Simulation summary

PBE0-D3(BJ)//ωB97X-D3(BJ) run on gaseous TiCl(NH2), name: amidochlorotitanium (remark: the singlet is spin-contaminated, so the true gap is probably about twice this) finished: ΔE(triplet → singlet) excluding zero-point energy = 0.40 eV
r2SCAN+rVV10//rev-vdW-DF2 run on reaction 2 Rh(CH2CHCH2)(CO)2(g) + 5 Al(CH3)3(g) → Rh2Al5(s) + 21/2 C2H2(g) + 4 CO(g) + 17 H2(g) (remark: this method missed its lab check, putting depositions too far uphill) finished: ΔE_el for the reaction = 30.23 eV, ΔG at 200 °C with each gas at 1 bar = 12.73 eV, ΔG at 300 °C with each gas at 1 bar = 9.84 eV, ΔG at 400 °C with each gas at 1 bar = 6.91 eV
rev-vdW-DF2//r2SCAN+rVV10 run on Si(110) with a monolayer of H (one on each outermost Si atom), etch step (*Si)(*SiH)2SiCl + HCl(g) → (*SiH)2SiCl2 + *SiH (HCl breaking the Si-Si back bond), 1.25 nm² cell (remark: not checked against measurements) finished: energy change on adsorption of the intact reactant (negative if bound) = -0.18 eV, ΔE (separated reactants → product) = -0.44 eV
harmonic transition-state theory on r2SCAN+rVV10//rev-vdW-DF2 run on reaction MoO(acac)2(OH)* → MoO2(acac)2* + H* on Mo(110), acac: acetylacetonate (remark: the same calculation in rev-vdW-DF2 missed its lab check on barriers; the program warned about an electronic state; a lower minimum than the products' lies just after the saddle) finished: lg(k_rev/s⁻¹) at 300 °C, site-normalised, unit coverages = 0.4
optB88-vdW//rev-vdW-DF2 run on the reaction RuH(PF2)* → Ru(PF2)* + H* on Ru(0001) (remark: this method puts whole depositions too far uphill) finished: energy change of the surface reaction, each species adsorbed on its own = 0.06 eV
HSE06-D3(BJ)//r2SCAN+rVV10 run on amorphous SiO2 with a surface OH concentration of 4.1 × 10¹⁴ cm⁻², etch step (*O)2SiF(OH) + HF(g) + HF(g) → (*O)SiF2(OH) + *OH + HF(g) (HF breaking the Si-O back bond, with a second HF as the proton's relay), at a site where one Si atom starts bonded to F at 1.59, O at 1.59, O at 1.61, O at 1.63 Å, 1.45 nm² cell (remark: r2SCAN+rVV10 missed its lab check on barriers; one patch of a glass that a learned potential made; one site of one small amorphous model; the reference surface relaxed to a lower form; the surface is metastable, as it has a lower form) finished: forward activation barrier starting from the adsorbed reactant = 0.98 eV, relative energy of the transition state, with the separated reactants as zero = -0.08 eV, reverse activation barrier relative to the adsorbed products = 0.78 eV
r2SCAN+rVV10//rev-vdW-DF2 run on SiH2F* → SiHF* + H* step on the Ni-terminated δ-Ni2Si(100) slab (axes b < a < c) (remark: the same calculation in rev-vdW-DF2 missed its lab check; the top lies below the separated reactants or products) finished: reaction barrier measured from the adsorbed reactant = 0.38 eV
r2SCAN+rVV10 run on Mo_6 on clean rutile TiO2(110), lowest form found, unreacted with the surface (remark: this method missed its lab check; the program warned about an electronic state; depends on the slab's thickness) finished: dissociation energy for loss of one atom as an isolated adatom = 1.66 eV
B2GP-PLYP-D3(BJ)//ωB97X-D3(BJ) run on vapor-phase Ru(CO)4(OH2) splitting into neutral Ru(CO)4 and H2O fragments (remark: not checked against measurements) finished: bond dissociation energy at 0 K = 0.27 eV
B2GP-PLYP-D3(BJ)//ωB97X-D3(BJ) run on gas-phase dissociative electron attachment e⁻ + Ti(NCO)(OMe)3 → Ti(OMe)3⁻ + NCO (remark: not checked against measurements) finished: thermodynamic threshold (T = 0 K) = 4.66 eV
optB88-vdW//rev-vdW-DF2 run on Ir(111) with adsorbed CH3C(C)(CH3)NH2 (remark: the same calculation in rev-vdW-DF2 missed its lab check) finished: formation energy referenced to gas-phase CH4, NH3 and H2 = 1.97 eV
LDA run on α-PbO2-type TiO2 supercell of 8 formula units with 1 Ti replaced by Y and another 1 by Ta, lowest arrangement found, stress-free (remark: the same calculation in r2SCAN+rVV10 missed its lab check; the α-PbO2-type cell is partly reconstructed; these methods wrongly put other TiO2 phases below rutile; the α-PbO2-type cell's phonons weren't tested) finished: relative phase energy E − E(rutile) = -122.5 meV per formula unit
r2SCAN+rVV10 run on a free-standing (110) film of 7 cation layers cut from polar orthorhombic (Pca21) HfO2, polar axis c, bare (remark: not checked against measurements) finished: effective coordination number in cation layer 7, counted from the surface with the higher vacuum level = 5.3
B2GP-PLYP-D3(BJ)//ωB97X-D3(BJ) run on the gas-phase dissociation SiF2(OSiH3) → SiF2 + SiH3O (remark: not checked against measurements) finished: bond dissociation energy at 0 K = 3.75 eV
r²SCAN run on P21/c monoclinic ZrO2 with 3.12% Al and 3.12% Y cation-site substitution and 1.56% compensating O-site vacancies, stress-free, one quasi-random Zr30AlYO63 cell (remark: not checked against measurements) finished: direction-averaged optical permittivity = 4.77
r2SCAN+rVV10 run on TiN(100) (clean surface), surface N atom (bonded to 5 Ti, and to In of the adsorbate; level with the adsorbate-free surface's top heavy atom) beside intact adsorbed InMe3, coverage 0.86 per nm² finished: shortest N–Ti bond length = 2.16 Å, maximum N–Ti bond length = 2.18 Å, substrate–adsorbate bond distance d(N–In) = 2.33 Å
LAK + Boltzmann transport with a constant mean free path run on HfNi4As2 (space group No. 136), r2SCAN structure (remark: the same calculation in r2SCAN missed its lab check) finished: single-band carrier concentration at 295 K from the absolute value of the mean R_H = 10.6 ×10²² cm⁻³, Hall mobility at 295 K divided by the mean free path in nm = 0.485 cm2/V·s
HSE06 ΔSCF on r2SCAN+rVV10 geometries run on pristine monoclinic ZrO2(-111), C atom (bonded to 3 H and N, and to Zr of the surface) of intact adsorbed HfCp(NMe2)3, coverage 0.75 per nm² (remark: not checked against measurements) finished: ΔE_B(C 1s) relative to C bound to one N and 3 H in gaseous (C5H5)Hf[N(CH3)2]3 = 0.16 eV
r2SCAN on HSE06 geometries run on HfZrO4 (space group Pc), vacancy of O, polar orthorhombic phase, Hf and Zr in alternate (001) planes, charge -1, spin 1/2, on the O site with 2 Hf and 2 Zr at a mean 2.19 Å, about C1 symmetry, nucleus: Zr with 6 O at 2.10 to 2.42 Å, with the most spin (remark: hardly checked against measurements for such a metal; the orbital term is left out, and may be large; the isotropic part lacks core polarization; in a test radical the isotropic part was over 25% off the all-electron value) finished: b(⁹¹Zr) (axial hf coupling, A∥ = a + 2b) = 6.64 MHz
LAK on r2SCAN geometries run on amorphous InGaZnO4 of low density (5.53 g/cm³), Ga atom (bonded to 4 O; 3.18 Å from the defect) at an O vacancy holding one H (charge -1; as H on metal; the missing O was bonded to 2 In, 1 Ga and 1 Zn; nearest metals Zn at 1.9 Å, Ga at 2.0 Å, In at 2.6 Å, In at 2.8 Å and Ga at 3.2 Å) (remark: such values missed their lab check; a learned potential made the glass; metals trap two of the electrons, and in HSE06 such forms are almost never as stable as charge +1) finished: C_Q(⁷¹Ga) = -26.4 MHz
harmonic transition-state theory on rev-vdW-DF2 run on the reaction TiCl4* + AlH2* → AlH2Cl* + TiCl3* on Al-terminated γ-TiAl(110) (remark: this method missed its lab check on barriers; a bond is so stretched that an adsorbate may be little more than its pieces) finished: lg(k_rev/s⁻¹) at 300 °C, site-normalised, unit coverages = 8.8
rev-vdW-DF2 run on dissociation of adsorbed Rh(CH2CHCH2)3 into adsorbed Rh(CH2CHCH2)2(CH2CHCH) and H on H-precovered Rh(111) (12.7 H atoms per nm²), 1.57 nm² cell (remark: this method missed its lab check on clean surfaces' barriers; any barrier to entering the layer is left out) finished: apparent activation barrier, referenced to the gas-phase reactant = -0.53 eV
rev-vdW-DF2 run on CH3C(C)CH3 on the mixed aluminum/cobalt-terminated CoAl (110) surface (remark: this method missed its lab check) finished: formation energy referenced to gas-phase CH4 and H2 = 2.72 eV
optB88-vdW//rev-vdW-DF2 run on elementary step CH2CHCHCHCHCH* + * → CH2CHCHCCHCH* + H* on Cu(111) (remark: not checked against measurements) finished: energy change of the surface reaction, each species adsorbed on its own = 0.56 eV
CCSD(T)//ωB97X-D3(BJ) run on dissociation of an isolated RuH2(CO)2 molecule into RuH(CO)2 and H⁻ upon capture of a free electron (remark: not checked against measurements) finished: thermodynamic threshold (T = 0 K) = 2.30 eV
r2SCAN+rVV10//rev-vdW-DF2 run on the reaction ZrI4* + SiCl3* → ZrI3* + SiCl3I* on Si-terminated ZrSi2(021) (axes c < a < b) (remark: this method puts whole depositions too far uphill) finished: energy change of the surface reaction, each species adsorbed on its own = 1.08 eV
HSE06 on r2SCAN geometries run on C (space group No. 227), undissociated screw dislocation, Burgers vector 1/2⟨110⟩, line along ⟨110⟩, core structure: glide set, reconstructed with a double period, dipole array with cores 12 Å apart (remark: the same calculation in r2SCAN missed its lab check; the lowest structure's cores lie off even spacing, which raises its energy a little) finished: core energy relative to the lowest-energy core structure in r2SCAN = 0.182 eV/Å
rev-vdW-DF2 run on Si-terminated TaSi2(10-12) with subsurface interstitial O, the most weakly bound atom of an adsorbed layer of 4.9 O atoms/nm² (5 per cell), with the others left on the surface, most stable site up to 2.15 Å deep (remark: this method missed its lab check on pure metals) finished: energy referenced to oxygen adsorbed on the surface = 1.08 eV
ωB97X-D3(BJ) run on gaseous SnCl2(OEt), name: dichloro(ethoxo)tin finished: maximum Hirshfeld N_α − N_β on one Cl atom = 0.14, Hirshfeld ρ_spin(OEt) = 0.17
r²SCAN run on wurtzite GaN (space group No. 186), F-H pair (F(i)–H(i)), charge 0, Cs symmetry, atom: the defect's H, with 1 N as neighbours finished: length of the H...F contact with the closest acceptor toward which N-H is directed = 1.91 Å, donor–acceptor distance d(N···F) for the closest acceptor faced by N–H = 2.31 Å, θ(N-H...F) to the closest acceptor in front of the N-H bond = 100 degrees
r2SCAN+rVV10 run on Au cluster with 4 atoms on Ti(0001), lowest form found, unreacted with the surface (remark: this method missed its lab check; the slab's magnetism may be an artefact) finished: energy per atom to break the cluster up completely into isolated adatoms on the surface = 0.11 eV, dissociation energy for loss of one atom as an isolated adatom = 0.16 eV, E_form per atom (vs. bulk metal) = -0.72 eV, cluster binding energy per atom with respect to atoms in vacuum (> 0 if bound) = 4.53 eV, fragmentation energy into adsorbed clusters of 2 and 2 atoms = 0.19 eV
dielectric-dependent range-separated hybrid r2SCAN run on Cl-for-Se substitution in suspended single-layer SnSe with puckered (phosphorene-like) structure (remark: a charge is only barely stable) finished: preferred charge state when the Fermi level lies at the middle of the band gap = 1 e, maximum stable charge state = 1 e, lowest accessible stable charge state q = -2 e